DFT-r2SCAN predicts that an In atom (with a share of the trapped electrons; neighbours O at 2.14, 2.17, 2.24 and 2.24 Å; nearest metal In at 3.09 Å; 1.69 Å from the defect) at an O vacancy (charge 0; the missing O was bonded to 4 In; nearest metals In at 1.7 Å, In at 2.0 Å, In at 2.3 Å, In at 2.7 Å and In at 3.4 Å) in amorphous In$_2$O$_3$ (a-In$_2$O$_3$) (remark: a learned potential made the glass) has a s-electron gain inside the atomic sphere vs. the same atom with no defect of 0.11.
r2SCAN molecular dynamics predicts that the recoil ejection of AlF2 from the surface of OH-bearing amorphous Al$_2$O$_3$ in reconstructed form, with HF added at 1.8 per nm² (kick along the outward normal to the group AlF2 as a whole, which has 2 Al-O bonds to the surface and whose Al lies 1.68 Å below the highest atom, 1.11 nm² cell at 0 K, one trajectory after a recoil of 18.77 eV, the departing fragment being the kicked atoms with any ligands that hung on them, less any that have broken away) (remark: may be off, as the trajectory didn't conserve energy well; a learned potential made the glass) has a kinetic energy associated with the fragment's normal velocity at 62.96 fs of 4.99 eV, a kinetic energy associated with the fragment's normal velocity at 76.46 fs of 3.33 eV, a kinetic energy associated with the fragment's normal velocity at 94.43 fs of 1.78 eV, a kinetic energy associated with the fragment's normal velocity at 141.91 fs of 0.24 eV and a kinetic energy associated with the fragment's normal velocity at 256.81 fs of 0.18 eV.
RPBE//r2SCAN+rVV10 predicts that the reaction PdBr2* → Pd vacancy + PdBr2(g) at a top Pd atom (originally bonded to 4 Cl) on α-PdCl$_2$(110) slab (1.55 nm² cell) (remark: not checked against measurements; another spin state is close in energy) has an energy cost of releasing the etch product from the surface into the gas phase of 2.25 eV.
r2SCAN ΔSCF on r2SCAN+rVV10 geometries predicts that an F atom (bonded to Si of the surface; F-surface Si 1.64 Å) of reacted XeF2 (split into Xe (with no bond to the surface) and 2 × F (on Si)) on fully Cl-covered Si(111) (one terminal Cl per top Si) (coverage 0.87 per nm²) (remark: its lab check passed, but had no case like this; other products may be lower) has a F 1s BE (vs. E$_{vac}$ of the adsorbate-free surface, one-point calibration to experiment) of 691.60 eV.
DFT-HSE06 gives Pt on Ga's site in zinc-blende GaSb [F-43m] a d$_{min}$(Pt–Sb), q = 0 of 2.56 Å, a distance of the Pt atom from the lattice site, charge 0 of 0.12 Å, a d$_{min}$(Pt–Sb), q = -1 of 2.55 Å and a distance of the Pt atom from the lattice site, charge -1 of 0.06 Å.
RPBE predicts that near-interface Si dangling bond (back bonds: 2 N, 1 O) in Si$_4$O$_5$N$_2$ on Si(001) (4.1 Å into the amorphous Si4O5N2 from interface 1, total charge 0, reaction: Si-H + HCl → Si-Cl + H2) (remark: one path at one site in one model; not checked against measurements) has a forward reaction barrier of 0.61 eV, an activation energy for the reverse reaction, E$_a$,r of 0.82 eV and an energy of the final state relative to the initial state of -0.21 eV.
HSE06 ΔSCF on r2SCAN geometries gives a lanthanum-on-hafnium substitution neighboring a phosphorus-on-silicon substitution in hafnon (HfSiO$_4$) (charge -2, atom: O with 1 P at 1.57 Å, 1 Hf at 2.22 Å and 1 La at 2.34 Å, 1.5 Å from the defect) (remark: such values missed their lab check) an O 1s core-level binding energy shift from the defect-free crystal of -0.57 eV.
transition-state theory with Eckart tunneling on ωB97M-V//ωB97X-D3(BJ) predicts that the gas-phase insertion Pt(MeCp)(CH3)3 + SiF2 → Pt(SiF2CH3)(MeCp)(CH3)2 (remark: this method missed its lab check on rates; a far lower saddle may exist; may be far slower at low pressure) has a log₁₀ reaction probability per collision (100 °C, high-pressure limit) of -23.5, a log₁₀ reaction probability per collision (200 °C, high-pressure limit) of -19.8, a log₁₀ reaction probability per collision (300 °C, high-pressure limit) of -17.3 and a log₁₀ reaction probability per collision (400 °C, high-pressure limit) of -15.6.
RPBE//rev-vdW-DF2 gives SiH$_3$CH$_3$* → CH$_3$* + SiH$_3$* on Si-terminated Mo$_3$Si(110) with 3.7 PF$_3$ nm⁻² preadsorbed (1.35 nm² cell) (remark: not checked against measurements; the layer rearranges into a higher form than its reference, and a lower one may exist) a ΔE$_r$ (each adsorbed species calculated separately) of 0.47 eV.
PBE0-D3(BJ)/SMD//B3LYP-D4 predicts that NH$_3$-mediated hydrolytic cleavage of the Si–Si bond of the silicon model cluster SiH(SiH$_3$)(OH)-SiH$_3$ in water (3 further explicit waters, etchant at 1 mol/L, associative path) (remark: this method missed its lab check) has a largest free energy barrier at 25 °C measured from the reactants or any preceding minimum of 53.1 kJ/mol and a log10 of the per-bond transition state theory rate in s⁻¹ at 25 °C in 1 M etchant of 3.5.
r2SCAN+rVV10 gives the band of the antisymmetric C-H stretch of CH3 bonded to Si (6 modes per cell) at the reacting site before the step O-SiMe3* + GaMe3 → O-GaMe2* + SiMe4 (earlier: SiMe3(NMe2) binds at O-H and loses NMe2 as HNMe2) on α-cristobalite SiO2(101) with 4.9 single silanols per nm² (1.6 nm² cell) a mean internuclear distance r of the bonds taking part in the stretch of 1.095 Å and a Cartesian IFC between the bonded atoms in the bond direction of 30.0 eV/Å².
binary-encounter-Bethe (BEB) theory on G0W0 levels//ωB97X-D3(BJ) predicts that gaseous Ru(CO)4(CNMe) (name: tetracarbonyl(methyl isocyanide)ruthenium) (remark: not checked against measurements) has a total electron impact ionisation cross-section at 8 eV of 0.0975 Å², a total electron impact ionisation cross-section at 10 eV of 0.902 Å², a total electron impact ionisation cross-section at 12 eV of 1.95 Å², a total electron impact ionisation cross-section at 15 eV of 3.57 Å², a total electron impact ionisation cross-section at 20 eV of 8.31 Å² and a total electron impact ionisation cross-section at 30 eV of 16.0 Å².
RPBE gives a single Rh adatom at an Si-substituted A-type step of Rh(111), with every second edge atom replaced by Si (remark: the same calculation in r2SCAN+rVV10 missed its lab check on barriers; the adatom is metastable, as it's lower once it enters or rearranges the surface; relaxed in another spin state, of nearly the same energy; the added element's arrangement is assumed) an upper-terrace surface diffusion activation energy, hop mechanism of 0.128 eV, an activation energy for hopping down over the step edge, starting at the upper edge of 0.556 eV, a Schwoebel barrier for hopping over the step edge (descent saddle less terrace saddle) of -0.319 eV, a step-down diffusion barrier via atomic exchange, relative to the upper-edge site of 0.094 eV and an Ehrlich-Schwoebel (ES) barrier, exchange mechanism, as descent saddle minus terrace saddle of -0.781 eV.
DFT-r2SCAN predicts that polar orthorhombic (Pca21) HfO2 with Al on 6.25% of the cation sites and H on 3.12% of the anion sites (stress-free, one quasi-random Hf30Al2O62H2 cell, lowest unconstrained path found for polarization reversal in 32 formula units) (remark: not checked against measurements) has a ferroelectric switching barrier of 58.8 meV per formula unit.
r2SCAN+rVV10 gives polar orthorhombic (Pca21) ZrO2 with Al on 6.25% of the cation sites and Ta on 6.25% of the cation sites ((001) film at 0% biaxial strain, one quasi-random Zr28Al2Ta2O64 cell, uniform polarization reversal with the polar and spacer layers swapping roles) a V‡ per cation site of 33.69 Å³ and a calculated bandgap (at the transition state) of 4.17 eV.
rev-vdW-DF2 predicts that BH(ads) on Ir(100) (1.19 nm² cell) has an integral formation energy per adsorbate at 14.3 nm⁻², BH$_3$(g)/H$_2$(g) references of -2.25 eV, an integral formation energy per adsorbate at 15.9 nm⁻², BH$_3$(g)/H$_2$(g) references of -2.15 eV and an integral formation energy per adsorbate at 21.0 nm⁻², BH$_3$(g)/H$_2$(g) references of -1.78 eV.
rev-vdW-DF2 gives octafluorocyclobutane adsorbed on bare TiN(111), ending in Ti (coverage 1.08 per nm², intact) (remark: the same calculation in r2SCAN+rVV10 missed its lab check; at best metastable, as a reacted form is lower in r2SCAN+rVV10) an E$_{slab}$+ads − E$_{slab}$ − E$_{ads}$,free of -0.24 eV.
RPBE predicts that C migration along the hcp Ru (20-21)[1-210] symmetric tilt GB (remark: the same calculation in r2SCAN missed its lab check) has a segregation energy referenced to the solute's lowest-energy site in bulk Ru (negative values favor segregation) of -1.15 eV.
harmonic transition-state theory on rev-vdW-DF2 predicts that the surface reaction CH$_3$CH$_2$I_ads → C$_2$H$_5$_ads + I_ads on Mo(110) with 8.9 × 10¹⁴ cm⁻² of preadsorbed Cl (1.12 nm² cell) (remark: this method missed its lab check on clean surfaces' barriers; the layer rearranges into a higher form than its reference, and a lower one may exist; the barrier may be too high, as the path starts above the reactants' lowest state; the saddle is mainly another motion than the bond's breaking) has a log10 of the reverse rate constant in s⁻¹ at 300 °C, per site at unit coverages of 4.6.
r2SCAN + harmonic transition-state theory predicts that Si dangling bond back-bonded to two Si and one O near the Al$_2$O$_3$/Si(001) interface (0.6 Å into the Si from interface 2, the lower (001) face of Si against Al2O3, total charge 0, reaction: Si• + NH3 → Si-NH2 + H) (remark: one path at one site in one model; the bonds that change differ from those named; the released atom ends up bonded, not free; only H's modes are counted; no tunnelling; not checked against measurements) has a KIE (k$_H$/k$_D$) of the reverse reaction at 125 °C of 2.0 and a KIE (k$_H$/k$_D$) of the reverse reaction at 400 °C of 1.6.
rev-vdW-DF2//r2SCAN+rVV10 predicts that the etch step CF3I(g) → CF3 (on 2 Mg and 1 O) + I (on 2 Mg), with the surface's Mg-O parted (CF3I breaking its C-I bond) on bare MgO(100) (1.41 nm² cell) (remark: not checked against measurements) has a binding energy of the reactant to the surface (negative if bound) of -0.33 eV and a product energy relative to the separated reactants of -1.27 eV.
r2SCAN-D4//ωB97X-D3(BJ) gives the gas-phase dissociative ionization e⁻ + Fe(CO)3(thf) → Fe(CO)2(thf) + CO⁺ + 2 e⁻ (thf: tetrahydrofuran) (remark: not checked against measurements) a thermochemical threshold at 0 K of 15.59 eV.
HSE06-D3(BJ)//r2SCAN+rVV10 gives the reaction PH2* → PH* + H* (decomposition of an adsorbed fragment; the group's H moves to a surface Ge atom that is two bonds from its site, and its P atom bonds to a surface Ge atom that is two bonds from its site) at the two atoms of one dimer (Ge-PH2 and Ge-H) on otherwise clean Ge(001)-2×1 with an in-plane strain of +1.5% (2.64 nm² cell) (remark: not checked against measurements) a reaction energy into the product at the optimal site identified of 0.01 eV.
r2SCAN with HSE06 band edges gives Zr on In's site in InAl3As4 [P-43m] (an ordered alloy) (remark: a further charge may be stable; this method missed its lab check) a maximum stable charge state of 1 e and a lowest charge state that is stable of 0.00 e.
DFT-r2SCAN predicts that a Ga atom (bonded to 4 O at 1.81 to 1.92 Å) (the 2nd highest in coupling of 6 such) in amorphous ternary oxide containing gallium and zinc in a mole ratio of 1 to 1 (defect-free, quenched sample 3) (remark: such values missed their lab check; a learned potential made the glass) has a gallium-71 quadrupolar coupling C_Q of 13.9 MHz and an asymmetry parameter η of the electric field gradient tensor of 0.87.
DFT-r2SCAN predicts that interstitial N at the coincidence interface of NiAl(110) with N-terminated wurtzite AlN(000-1) (one solute atom per 0.93 nm², matched at 8:11 surface cells, rotated by 12.4°, AlN strained by 3.7% and -2.7%) (remark: not checked against measurements; an idealized interface, with no sites tried inside the AlN; on the faces it's nearly two separate defects; the conductor would break within itself first) has an E$_{seg}$^FS, interstitial solute from bulk NiAl to the NiAl fracture surface (negative = bound) of -2.13 eV.
DFT-r2SCAN gives an O atom (bonded to 1 In, 1 Ga and 1 Zn; 3.55 Å from the defect) at interstitial H (charge -1; as a hydroxyl; nearest metals In at 2.6 Å, In at 2.7 Å, In at 2.7 Å, In at 2.7 Å and In at 2.7 Å) in amorphous In-Ga-Zn-O (In:Ga:Zn = 4:1:1) (remark: not checked against measurements; a learned potential made the glass; the structure isn't a minimum in HSE06; it may ionize in a larger cell; metals trap two of the electrons, and in HSE06 such forms are almost never as stable as charge +1; without the cell's charged background, about 0.2 eV higher per unit of positive charge; with the core hole its sign may differ) an O 1s binding energy shift in the initial-state approximation, relative to the O mean in the pristine film of 0.38 eV and an initial-state O 1s core-level binding energy shift relative to the same atom in the defect-free structure of 0.04 eV.
optB88-vdW on rev-vdW-DF2 geometries gives an ordered monolayer of the thiol C7H8S (R-SH → RS* + ½ H2, R = benzyl) on pristine (100) facet of Cu (4.51 molecules per nm², 2 per cell) (remark: not checked against measurements; noisy by about 0.05 eV) a Φ$_{bare}$ of 4.83 eV.
DFT-HSE06 gives a chromium-on-lanthanum substitution in hexagonal La$_2$O$_3$ [No. 164] (charge +1, spin 1, about C3v symmetry, nucleus: La with 7 O at 2.33 to 2.69 Å, 3.38 Å from the atom with the most spin, mean of 3 alike) (remark: hardly checked against measurements for such a metal; the isotropic part lacks core polarization) a smallest-magnitude principal value of the ¹³⁹La hyperfine tensor of 17.5 MHz, an intermediate-magnitude principal value of the HFC tensor A(¹³⁹La) of 18.4 MHz and a largest-magnitude principal value of the HFC tensor A(¹³⁹La) of 22.0 MHz.
DFT (LDA) predicts that Hf$_{0.75}$Zr$_{0.25}$O$_2$ (polar orthorhombic Pca2₁) doped with Ba on 6.25% of the cation sublattice and charge-balanced by vacancies on 3.12% of O sites (stress-free, one quasi-random Hf23Zr7Ba2O62 cell) (remark: not checked against measurements) has a mean electronic dielectric constant of 5.19.
LAK on r2SCAN geometries predicts that an O atom (neighbours In at 2.12 Å (which has 5 O), In at 2.22 Å (6 O), In at 2.26 Å (6 O), In at 2.26 Å (6 O); 2.33 Å from the defect) at an O vacancy (charge +2; the missing O was bonded to 2 In and 1 Ga; nearest metals Ga at 2.3 Å, In at 2.5 Å, In at 2.5 Å, Ga at 2.6 Å and In at 2.9 Å) in amorphous ternary oxide containing indium and gallium in a mole ratio of 3 to 1 (remark: such values missed their lab check; a learned potential made the glass) has a ¹⁷O QCC (C_Q) of -1.27 MHz and an asymmetry parameter η of the electric field gradient tensor of 0.69.
RPBE//r2SCAN+rVV10 predicts that the reaction NH2N(CH3)2(g) → NH2* + N(CH3)2* (dissociative adsorption; NH2 goes to the N rest atom and N(CH3)2 to the Al adatom) at an adatom and the nearest rest atom (bare Al and bare N) on clean AlN(000-1)-(2×2) surface with Al adatoms (1.00 nm² cell) (remark: r2SCAN+rVV10 missed its lab check on barriers) has an energy barrier measured from the adsorbed state of 1.34 eV and an apparent activation energy (TS relative to the separated reactants) of -0.22 eV.